Simulation summary

| compound | symmetry | system | functional | remark | change in work of separation per Pt solute atom vs. the undoped crystal, without surface relaxation [eV] | rigid-block cohesive strength estimated at the separation of maximum traction in r2SCAN [GPa] | peak traction change Δσ_max/σ_max,0 relative to the pure crystal (estimated at the r²SCAN peak opening) [%] |
|---|---|---|---|---|---|---|---|
| Mo | Im-3m | cleavage through a sheet of Pt on Mo sites in the (100) plane, 2.52 Pt per nm² or 1 per 4 primitive cells of the plane, neutral cell, cut between atomic planes 1.58 Å apart | PBEsol on rescaled r2SCAN geometries | not checked against measurements; may be of another magnetic state | -2.13 | 37.8 | -10.5 |